Simulation summary

| formula | space group | case | functional | remark | result |
|---|---|---|---|---|---|
| olivine-type Mg2S4Sn | - | Sn-site Sb | r²SCAN with HSE06 band edges | - | number of unpaired electrons per defect of charge +1 0.00; number of unpaired electrons per defect of charge 0 1; number of unpaired electrons per defect of charge -1 0.00 |
| SrB2O4 (strontium metaborate) | No. 60 | vacant O site, on the 8d position, fractional coordinates 0.09, 0.24, 0.59 | r²SCAN with HSE06 band edges | - | number of unpaired electrons per defect of charge +2 0.00; number of unpaired electrons per defect of charge 0 0.00; number of unpaired electrons per defect of charge -1 1 |
| Cd4Te5Zn | No. 160 | native Te interstitial | r²SCAN+rVV10 with HSE06 band edges | - | number of unpaired electrons per defect of charge +1 1; number of unpaired electrons per defect of charge 0 0.00 |
| Ba3(BO3)P | P63/mmc | N on O's site | r²SCAN with HSE06 band edges | further charges may be stable | number of unpaired electrons per defect of charge 0 1; number of unpaired electrons per defect of charge -1 0.00 |